First-principles data

We ran r²SCAN on CuLi4NBrCl (Imm2) (+1% biaxial strain in the (010) plane) and found that its calculated band gap is 1.43 eV.
We ran rVV10 on ordered CaGe2As0.5P1.5 (Pm) (remark: without LO-TO splitting) and found that its highest zone-center phonon frequency is 293 cm-1.
When GaAl4As5 (R3m) is calculated with PBEsol (remark: without LO-TO splitting), the highest zone-center phonon frequency is 380 cm-1.
We ran HSE06+BSE on CaCs2S2O8 (R-3m) and found that its binding energy of the lowest direct exciton is 1.124 eV and its refractive index at 589 nm with excitons is 1.715.
We ran LDA on cinnabar (HgS) (P3221) (+3% biaxial strain in the (0001) plane) and found that its calculated smallest direct gap is 1.468 eV. As measured, unstrained HgS (P3121) has a band gap of 2.1 eV (red form).
We ran HSE06 on InLa2Te (Cmcm) and found that its lowest optical phonon at the zone centre (negative if imaginary) is 37.74 cm⁻¹.
When NiRuGe2 (P4/mmm) is calculated with MACE-MPA-0 (machine-learned potential), the shear modulus (Hill average) is 23.32 GPa, the Young's modulus (Hill average) is 66.98 GPa, the elastic constant C11 is 243.0 GPa, the elastic constant C12 is 136.2 GPa, the elastic constant C13 is 144.7 GPa and the elastic constant C33 is 240.2 GPa.
We ran SevenNet-0 (machine-learned potential) on In2Al3ZnCa3 (P-62m) (remark: without LO-TO splitting) and found that its highest zone-center phonon frequency is 247 cm-1.